Simulation summary

Crystal	Symmetry	Theory	Result
Sr11(CN2)2N6	P42/mnm	r2SCAN	average volume per atom 19.9 Å³ per atom
NaCl-type HoTe	-	r2SCAN+rVV10	holmium 5d density of states at the Fermi energy per eV per holmium atom 0.86; tellurium 5s density of states at the Fermi energy per eV per tellurium atom 0.011; tellurium 5p density of states at the Fermi energy per eV per tellurium atom 0.080